Calculated properties

[DFT-PBE] EuRhSi (P4/nmm): computed band gap Eg = 0.0 eV
[DFT-HSE06] PdClF (Pc): computed band gap Eg = 2.3 eV
[PBE0] RbBiF6 (P42/mcm): computed band gap Eg = 6.5 eV
[r2SCAN+U] CrCO3 (C2/m): computed band gap Eg = 3.0 eV
[DFT-HSE06] Cs2LiInCl6 (P-3m1): computed band gap Eg = 5.1 eV
[DFT-HSE06] Cr2SbAsO6 (Pmc2_1): computed band gap Eg = 2.5 eV
[DFT-PBE] Ta5WPt2 (P-4m2): computed band gap Eg = 0.0 eV
[DFT-r2SCAN] LiBeBO3 (Cc): computed band gap Eg = 8.6 eV